DFT results

Q: What does r2SCAN give for spinel cobalt rhodium oxide?
A: The formation energy is -1.01 eV per atom.

Task: estimate the a thermal average over PBEsol's bands (fitted to HSE06's, with spin-orbit coupling) result for ZnAl2SnAs4 [I-4] (carriers: electrons).
Answer: electrons' conductivity mass on HSE06's bands 0.182 mₑ

Q: What does HSE06 give for SrCu2SiTe4 [I-42m]?
A: The magnetic moment is 0.00 μB per atom.

Q: What does HSE06 with spin-orbit coupling where it matters, over all directions give for SrSe2 [P63/mmc]?
A: The electron effective mass is 0.79 electron masses.

Task: estimate the r2SCAN+rVV10 result for La2PbSe [P4/mmm].
Answer: density 7.22 g/cm³, energy above competing phases 14 meV/atom, cohesive energy 5.09 eV/atom and states at Fermi level 0.21 per eV per atom

Task: estimate the r2SCAN+U result for Ca2Ni3O8 [C2/m].
Answer: bulk modulus 147 GPa

Q: What does HSE06 give for Be4MoO7 [F-43m]?
A: The computed least direct gap is 3.17 eV and the computed band gap with spin-orbit coupling is 3.07 eV.

Task: estimate the r2SCAN+rVV10 result for AsSe [P21/c].
Answer: density 4.68 g/cm³, energy above competing phases 27 meV/atom and cohesive energy 2.97 eV/atom
Experiment gives AsSe (monoclinic, P21/c) a density of 4.811 g/cm³.

Q: What does r2SCAN give for AgZn2BO4 [I-42m]?
A: The lattice thermal conductivity in its best direction at 300 K by the Boltzmann equation in r2SCAN is 7.25 W/(m K).

Q: What does r2SCAN+D4 give for (CO2)(BF3)(CF4)(ClO2F)2 [C2]?
A: The volume is 15.2 Å³ per atom.

Task: estimate the rev-vdW-DF2 result for NaWN2 [P63/mmc].
Answer: magnetic moment 0.00 μB per atom

Q: What does PBEsol give for TaV7O [I-4m2]?
A: The density is 8.02 g/cm³, the energy above competing phases is 47 meV/atom and the states at Fermi level is 0.93 per eV per atom.

Q: What does r2SCAN give for NiAlGe [F-43m]?
A: The highest zone-centre line's slope with pressure is 4.21 cm⁻¹ per GPa, the highest zone-centre line's Grüneisen parameter is 1.95, the highest Raman-active line's slope with pressure is 4.21 cm⁻¹ per GPa, the least Grüneisen parameter of a zone-centre line above 50 cm⁻¹ is 1.95, the bulk modulus under hydrostatic pressure is 136 GPa and the highest vibration at Γ, without the longitudinal shift is 294 cm⁻¹.

Q: What does r2SCAN give for Mo2TcSi(211) [P42/mmc]?
A: The surface energy is 2.53 J/m².

Q: What does r2SCAN with the gap of HSE06, with independent particles give for MgTaVIr3Sb3 [Cm]?
A: The film's extinction coefficient k at 365 nm is 2.29 and the film's refractive index n at 365 nm is 4.15.

Task: estimate the linear response in r2SCAN result for MgZr3Tc8 [P3m1] (spin-orbit: if heavy).
Answer: electron-phonon coupling λ 1.13

Task: estimate the r2SCAN+rVV10 result for Rb3KTe4 [Pbam].
Answer: density 4.40 g/cm³, energy above competing phases 27 meV/atom and cohesive energy 2.68 eV/atom

Task: estimate the r2SCAN+rVV10 result for Si(SeO3)2(100) [P42/m].
Answer: ionization energy 8.17 eV

Q: What does r2SCAN+rVV10 give for the (001) surface of Cs3LiMgSe2I2 [I-4m2]?
A: The surface energy is 0.35 J/m².

Q: What does r2SCAN give for BaMgO2(10-12) [P3121]?
A: The surface energy is 1.10 J/m².

Q: What does r2SCAN+rVV10 give for Cs2SrCdBiAs [Pbam]?
A: The density is 5.82 g/cm³ and the cohesive energy is 2.44 eV/atom.

Q: What does r2SCAN give for lanthanum polonide [Fm-3m]?
A: The formation energy is -1.49 eV per atom.

Task: estimate the anisotropic Eliashberg theory in r2SCAN result for Nd9Th [P4/m].
Answer: superconducting temperature by anisotropic Eliashberg theory in r2SCAN 5.8 K

Task: estimate the PBEsol result for ZrTiInC [P63mc].
Answer: formation energy -0.73 eV per atom

Task: estimate the r2SCAN result for W4NiOs5 [Amm2].
Answer: density 20.04 g/cm³, energy above competing phases 105 meV/atom, cohesive energy 7.61 eV/atom and states at Fermi level 0.76 per eV per atom

Q: What does HSE06+D3 give for sulphur tetrafluoride [P-421m]?
A: The magnetic moment is 0.00 μB per atom.

Q: What does the Bethe-Salpeter equation for an X-ray absorption spectrum (on r2SCAN's bands) give for NaGa(BO3)F [P-6]?
A: The cross-section at the first peak of the F K edge by the Bethe-Salpeter equation is 1.37 Mb.

Task: estimate the r2SCAN result for ScGe3(151) [Cmcm].
Answer: work function 4.44 eV

Q: What does a model fitted to full electron-phonon transport (PBEsol, on bands fitted to HSE06's) give for Ba2CuBi [Fm-3m] (carriers: electrons)?
A: The best power factor with electrons, as a mean over directions, by a model fitted to full matrix elements is 95 μW/(cm K²).

Q: What does HSE06 give for HgGa2GeAs4 [I-4]?
A: The volume is 24.1 Å³ per atom.

Q: What does r2SCAN+rVV10 give for Cs4HgCdSn2 [C2/m]?
A: The formation energy is -0.33 eV per atom.

Q: What does r2SCAN give for TiW3(11-26) [R-3m]?
A: The work function is 3.92 eV.